Simulation summary

Mo2Nb3Ta2 in R-3m
functional: r2SCAN meta-GGA
K0: 207 GPa

ZnHgMg2Te4 in I-42m
functional: DD-r²SCANH with spin-orbit coupling
DD-r2SCANH minimum direct gap minus fundamental gap: 0.00 eV

Ru15NiY16O48 in P-1
functional: r2SCAN meta-GGA
K0: 202 GPa

ilmenite-type ZnGeO3 in R-3
functional: r²SCANh
mean atomic volume: 9.8 Å³/atom

thortveitite (Sc2Si2O7) in C2/m
functional: r2SCAN meta-GGA
ΔEf: -3.44 eV atom⁻¹

AuAgCl4 in C2/c
functional: r²SCAN+D4
mass density: 5.04 g cm⁻³
decomposition energy ΔEd (compound minus competing phases): -45 meV/atom

SnKAs (10-10) in P6_3mc
functional: r2SCAN meta-GGA
surface energy σ: 0.46 J/m2

MnCaTeO6 in P312
functional: r²SCAN+U
mass density: 4.74 g cm⁻³
decomposition energy ΔEd (compound minus competing phases): -67 meV/atom

sulvanite-type VCu3Te4 in P-43m
functional: DD-r²SCANH with spin-orbit coupling
DD-r2SCANH minimum direct gap minus fundamental gap: 0.34 eV

Al2Mg3Se6 in R-3m, neutral magnesium-site vacancy, Mg-rich limit
functional: r²SCAN+rVV10
energy of formation: 4.94 eV

LaScGa in P4/nmm
functional: r²SCAN+rVV10
K0: 55 GPa

Sc5AsSe4 in I4/m, (001) surface
functional: r2SCAN meta-GGA
adsorption energy of the undissociated H2 molecule with the r²SCAN meta-GGA: -0.17 eV